We ran MACE-MPA-0 (machine-learned potential) on Ni₂GeSi₂ (space group I4/mmm, #139) (remark: doubtful: it relaxed to a cell whose proportions differ from the given one's by over 8%) and found that its formation energy is -0.1 eV/atom.
We ran revTPSS on ordered Sn₀.₅Ge₀.₃Si₀.₂ (space group Cm, #8) and found that its volume is 28 Å³/atom.
We ran PBEsol on FeCo2NiB2 (space group Fmm2) (-1% biaxial strain in the (100) plane) and found that its magnetic moment is 0.6 μB/atom.
When HfZr₂SnO₈ (space group Amm2, #38) (biaxially strained by +0.5% in the (010) plane) is calculated with PBE, the calculated band gap is 2.7 eV.
We ran PET-MAD-S 1.6 (machine-learned potential) on B20 CoSi and found that its volume is 10 Å³/atom.
When Mo₆NiS₈ (space group R3̄, #148) (at 12 GPa) is calculated with PBEsol, the density of states within about 0.4 eV of the Fermi level is 0.562 states/eV per atom and the largest spin moment on one atom is 0.000 μB.
When YSc₃GaN₅ (space group R3m, #160) is calculated with PBE, the electron effective mass is 0.30 m_e.
When In₂MnFeO₆ (space group P6̄m2, #187) is calculated with PBEsol, the volume is 12 Å³/atom.